Calculated properties

compound & space group & functional & formation energy per atom [eV per atom] \\
\hline
NaH6SeO6F & R3 & DFT-PBE & -1.07 \\